Task: estimate the harmonic transition-state theory on rev-vdW-DF2 result for the H-elimination step cyclo[C(CH2CH3)CH2CH2CH2CH2]* → cyclo[C(CH2CH3)CH2CH2CH2CH]* + H* on an Rh(100) slab (remark: this method missed its lab check on barriers).
Answer: log10 of the forward rate coefficient in s⁻¹ at 200 °C 12.8, log10 of the forward rate coefficient in s⁻¹ at 300 °C 12.8, log10 of the forward rate coefficient in s⁻¹ at 400 °C 12.8 and log10 of the reverse rate constant in s⁻¹ at 300 °C, per site at unit coverages 6.7

Q: What does harmonic transition-state theory on r²SCAN+rVV10//rev-vdW-DF2 give for splitting of chemisorbed HCl into chlorine and hydrogen adatoms on Mo(110) pre-covered by chlorine at 8.0 atoms/nm² (1.12 nm² surface supercell) (remark: the same calculation in rev-vdW-DF2 missed its lab check on clean surfaces' barriers; an adsorbed state may be short-lived; the layer rearranges into a higher form than its reference, and a lower one may exist; the saddle is mainly another motion than the bond's breaking)?
A: The log10 of the forward rate coefficient in s⁻¹ at 200 °C is 6.5, the log10 of the forward rate coefficient in s⁻¹ at 300 °C is 7.4 and the log10 of the forward rate coefficient in s⁻¹ at 400 °C is 8.0.

Task: estimate the harmonic transition-state theory on r²SCAN+rVV10//rev-vdW-DF2 result for the reaction Ir(Me-amd)(CO)2* → Ir(CO)2* + Me-amd* on Ir(111) precovered with 5.6 NH per nm² (1.61 nm² cell, Me-amd: N,N'-dimethylacetamidinate) (remark: the same calculation in rev-vdW-DF2 missed its lab check on clean surfaces' barriers; the layer has a lower arrangement that the search missed; the layer rearranges into a higher form than its reference, and a lower one may exist; the search may have missed a lower arrangement of the layer; may be too fast, as any rise to the separated fragments isn't counted).
Answer: log10 of the forward rate coefficient in s⁻¹ at 200 °C 9.9, log10 of the forward rate coefficient in s⁻¹ at 300 °C 10.6, log10 of the forward rate coefficient in s⁻¹ at 400 °C 11.1 and log10(s_r) at 300 °C, with s_r the reactive sticking coefficient without blocking by the layer 0.0

Task: estimate the harmonic transition-state theory on optB88-vdW//rev-vdW-DF2 result for CO2 dissociation to CO + O on Ru(10-15) with 8.9 preadsorbed CO per nm² (1.35 nm² surface supercell) (remark: the same calculation in rev-vdW-DF2 missed its lab check on clean surfaces' barriers; the layer rearranges into a higher form than its reference, and a lower one may exist; the search may have missed a lower arrangement of the layer).
Answer: log10 of the forward rate coefficient in s⁻¹ at 200 °C 6.0, log10 of the forward rate coefficient in s⁻¹ at 300 °C 7.3, log10 of the forward rate coefficient in s⁻¹ at 400 °C 8.2 and log10 of the reverse rate constant in s⁻¹ at 300 °C, per site at unit coverages 3.8

Q: What does harmonic transition-state theory on RPBE//rev-vdW-DF2 give for Al(N(CH3)2)2* → Al(N(CH3)2)* + N(CH3)2* on the Al/Ru-terminated RuAl(110) surface?
A: The log10 of the forward rate coefficient in s⁻¹ at 200 °C is 11.1, the log10 of the forward rate coefficient in s⁻¹ at 300 °C is 11.7, the log10 of the forward rate coefficient in s⁻¹ at 400 °C is 12.2 and the log10 of the reverse rate constant in s⁻¹ at 300 °C, per site at unit coverages is 8.8.